Simulation summary

At the DFT-LDA level, BaMgTe2 [Cmcm, No. 63] shows a me* of 0.36 m_0.

At the rSCAN level, RbKAu2C4 [I4/mmm] shows a me* of 0.46 m_0.

At the rVV10 level, Cu2TeF6 [R-3, No. 148] (remark: doubtful: the gap is so narrow that the bands may be inverted) shows a me* of 0.71 m_0.

According to r2SCAN+D3(BJ), ordered K0.4Li0.6I [C2/m, No. 12] has a me* of 0.32 m_0.